HfZr3Sn2As2 (P3m1) by r2SCAN -> calculated band gap Eg 0.00 eV
Sr2Co2In (Immm, orthorhombic), FM state by r2SCAN+rVV10 -> mean density of states in a window of roughly ±0.4 eV centred on EF 0.611 states/eV per atom, DOS spin polarization near EF -26.75 %, maximum spin magnetic moment on a single atom 1.916 μB
TiPt2SSe5 (P3m1) by GFN1-xTB (tight binding) (remark: doubtful: it relaxed to a cell whose proportions differ from the given one's by over 8%; without LO-TO splitting) -> highest optical phonon frequency at Γ 266 cm⁻¹
AgAuCu4 (C2/m, monoclinic) by LDA -> mean density of states in a window of roughly ±0.4 eV centred on EF 0.273 states/eV per atom
C9H10As2 (P2_1, monoclinic) by HSE06+D3 -> calculated lowest direct band-gap energy E_dir 4.211 eV, hole effective mass (harmonic mean over directions) 4.540 m0
Sc6CN2 (C2/m) by HISS -> calculated band gap Eg 0.00 eV
Cd2BiSbO6 (R-3, rhombohedral) by MACE-MPA-0 (machine-learned potential) -> lowest Γ-point phonon frequency excluding acoustic modes (imaginary reported as negative) 40.10 cm⁻¹
ZnIn3AsTe4 (P1, triclinic), P1-ordered, unlike-pair fraction 39% by HSE06 -> energy difference ΔE with respect to the P1 arrangement having 50% dissimilar-atom pairs 8.032 meV/atom